First-principles data

formula & space group & case & functional & EPC constant λ (r2SCAN, SOC-corrected where applicable) \\
\hline
C1 Nb3 & No. 59 & - & linear response in r2SCAN & 0.36 \\
B2 C2 Y1 & No. 55 & spin-orbit: if heavy & linear response in r2SCAN & 0.35 \\
Zn3 Zr1 & No. 221 & spin-orbit: if heavy & linear response in r2SCAN & 0.61 \\
Al1 Sc3 Tc16 Zr4 & No. 156 & spin-orbit: if heavy & linear response in r2SCAN & 1.20 \\
orthorhombic molybdenum monoboride & - & spin-orbit: if heavy & linear response in r2SCAN & 0.58 \\
Sc3Zr4Tc16Zn & P3m1 & spin-orbit: if heavy & linear response in r2SCAN & 1.37 \\
ScZrMo2C4 & P-3m1 & spin-orbit: if heavy & linear response in r2SCAN & 0.83 \\